Calculated properties

compound	case	theory	remark	ΔE_removal at the most favorable site found, with any ligands drawn from the surface [eV]
Si(110):H (one H per top Si atom) after 7.2 nm⁻² of the H is displaced by Br	removal of one surface atom as SiBr2(g), 1.25 nm² supercell	RPBE//r2SCAN+rVV10	not checked against measurements; a rebuilt layer, which a real surface needn't reach; an upper bound	2.70